ωB97M-V/SMD//B3LYP-D4 gives H3O⁺-mediated acid hydrolysis of GeH3-H at the germanium–hydrogen bond in aqueous media (3 additional explicit water molecules, 1 M etchant, direct pathway without adduct formation) (remark: this method missed its lab check) a ΔG of the reactant complex vs. separated reactants (25 °C) of 31.9 kJ mol⁻¹, a transition-state Gibbs energy with respect to the separated reactants at 25 °C (Ge-O bond forming, Ge-H bond breaking, 2 hydrogen transfers) of 144.4 kJ mol⁻¹ and a free energy of the product complex with respect to the isolated reactants at 25 °C of 24.4 kJ mol⁻¹. rev-vdW-DF2 predicts that CH3OH* dissociation to CH3O* + H* on Cl/Rh(211) with 5.6 Cl atoms/nm² (1.07 nm² of surface per periodic cell) (remark: this method missed its lab check on clean surfaces' barriers; any barrier to entering the layer is left out) has an ETS relative to the gas-phase reactant of 0.19 eV. r²SCAN gives (001) cleavage through a layer of substitutional Ir on Mo sites in MoSi2 (I4/mmm) (C11b structure with 2.44 Ir atoms per nm² (equivalently 1 per 4 2D primitive cells), neutral cell, separation between planes 1.33 Å apart, both faces terminated by Si, relaxed fracture surface with Ir on it) a partial charge on iridium from Bader analysis of -1.78 e, a shortest Ir-Si interatomic distance of 2.378 angstrom and a vertical position of Ir with respect to the outermost host atom (positive outward) of -1.55 angstrom. HSE06 on r²SCAN+rVV10 geometries gives a heterobilayer of parallel GaSe-type AlSe stacked on HfSe2 in the AbC AbbA configuration (stacking order: bottom → top, anions: uppercase, in-plane lattices: strained to match) (remark: not checked against measurements) a vacuum-aligned VBM at Γ (upper-side vacuum) of -6.043 eV, a layer-resolved VBM weight (layer 1, numbered bottom to top) of 100 %, a layer-resolved VBM weight (layer 2, numbered bottom to top) of 0.00 %, a CBM energy at the M point referenced to the top-surface vacuum level of -4.777 eV, a fraction of the CBM state localized on layer 1 from the bottom of 100 % and a fraction of the CBM state localized on layer 2 from the bottom of 0.00 %. ωB97X-D3(BJ) gives gaseous ScCl3(PMe3)⁻ (doublet, anion of: trichloro(trimethylphosphine)scandium) a highest Hirshfeld atomic spin density on any Cl atom of 0.03 and a PMe3 Hirshfeld spin population of 0.13. HSE06 on r²SCAN geometries predicts that an O atom (bonded to 3 In and 1 Zn; to 2 In and 1 Zn without the defect; 2.72 Å from the defect) at an O vacancy (charge +2; the missing O was bonded to 3 In; nearest metals In at 2.3 Å, In at 2.4 Å, In at 2.5 Å, Zn at 3.2 Å and In at 3.4 Å) in amorphous In-Ga-Zn oxide (In:Ga:Zn = 2:1:2) (remark: such values missed their lab check; a learned potential made the glass; includes a lasting rearrangement of the glass) has a NQCC C_Q for ¹⁷O of 3.24 MHz. LAK with a full core hole on r²SCAN geometries predicts that an O atom (neighbours Zn at 1.96 Å (which has 4 O), In at 2.04 Å (5 O), In at 2.13 Å (6 O)) in indium zinc oxide (amorphous, 2 In per 1 Zn) (defect-free, melt-quenched sample 6, broadened by 1 eV, energy scale aligned to the experimental peak of ZnO) (remark: such values missed their lab check; a learned potential made the glass) has an oxygen K-edge photoabsorption onset (defined by σ reaching 0.25 Mb) of 531.59 eV, an intensity-weighted mean energy of the O K-edge absorption (528–548 eV) of 538.27 eV, an O K-edge XAS peak position (1st of 3 peaks) of 533.5 eV, an O K-edge XAS peak position (peak 2 of 3) of 536.9 eV and an O K-edge XANES peak position (peak 3 of 3) of 546.0 eV. r²SCAN-D4//ωB97X-D3(BJ) predicts that the gas-phase dissociation Ti(C5Me5)H3 → TiH3 + C5Me5 (remark: not checked against measurements) has a bond dissociation energy D_0 of 3.92 eV. ωB97M-V//ωB97X-D3(BJ) predicts that the gas-phase ligand exchange Ti(N(CH3)2)3Cp + Zn(C2H5)2 → Ti(N(CH3)2)2(C2H5)Cp + Zn(N(CH3)2)(C2H5) has an Eckart tunneling coefficient of the highest-lying transition state at 100 °C of 1, an Eckart tunneling coefficient of the highest-lying transition state at 200 °C of 1, an Eckart tunneling coefficient of the highest-lying transition state at 300 °C of 1 and an Eckart tunneling coefficient of the highest-lying transition state at 400 °C of 1. rev-vdW-DF2 gives HCHO* → HCO* + H* on Mo(110) precovered with 12.5 CO/nm² (1.12 nm² of surface per periodic cell) (remark: the barrier may be too high, as the path starts above the reactants' lowest state) a C-H bond length in the transition state (breaking bond) of 1.57 angstrom, a magnitude of the TS imaginary frequency with the slab atoms held fixed of 576 cm-1, a Bader charge on the adsorbate in the transition state (net) of -0.76 e and a ΔZPE‡ (forward) of -0.18 eV. G0W0@ωB97X-D3(BJ)//ωB97X-D3(BJ) predicts that gaseous MgPh2 (name: diphenylmagnesium) (remark: not checked against measurements) has a binding energy of occupied level 8, counted from the highest, with levels of like energy grouped of 14.5 eV, a binding energy of occupied level 9, counted from the highest, with levels of like energy grouped of 15.1 eV, a binding energy of occupied level 10, counted from the highest, with levels of like energy grouped of 16.8 eV, a binding energy of occupied level 11, counted from the highest, with levels of like energy grouped of 19.0 eV, a binding energy of occupied level 12, counted from the highest, with levels of like energy grouped of 23.0 eV and a binding energy of occupied level 13, counted from the highest, with levels of like energy grouped of 25.9 eV. RPBE predicts that Nb substituting for Rh at the Σ3 (112)[1-10] symmetric tilt grain boundary in RhAl with the CsCl structure (Γ = 1/0.87 atoms/nm²) (remark: not checked against measurements) has an energy change on moving the solute from a substitutional site in bulk RhAl to the most stable segregation site of -0.91 eV.